Simulation summary

the gas-phase reaction Rh(allyl)(chd) → Rh(chd) + allyl, chd: 1,3-cyclohexadiene
functional: PBE0-D3(BJ)
remark: not checked against measurements; a structure keeps a stray imaginary mode
bond dissociation enthalpy at 298 K: 337.1 kJ/mol
reaction entropy at 298 K and 1 bar: 201 J/(mol K)